formula, space group, system, theory, remark, result
Cu₂GeSTe₂, "Imm2, orthorhombic", "+3% strain along [001], no Poisson relaxation", r2SCAN, -, frequency of the lowest Γ-point optical mode (negative values denote imaginary frequencies) 55.36 1/cm
Rb₂PdP₂, "Cmcm, orthorhombic", -, PBEsol, doubtful, static ε_r 12.1